With optB88-vdW, we obtain for Au substituting for Pb (site 1 of 4) in Pb7S5Se2 in P-1 (1 in 14) a calculated largest gap near E_F of 0.504 eV and a calculated HOMO-LUMO gap of 0.000 eV.
Calculations on RbK5P2 in P3m1 with r2SCAN yield a calculated direct gap E_g,dir of 0.660 eV.